r²SCAN predicts that Ge₄Li₄Sm₃ (Immm, #71) has a bulk modulus B of 63 GPa.
r²SCAN gives double perovskite calcium orthotellurate an electron effective mass along [010] of 0.57 mₑ, an electron m* (∥ a) of 0.62 mₑ and an electron effective mass perpendicular to the ab plane of 0.67 mₑ.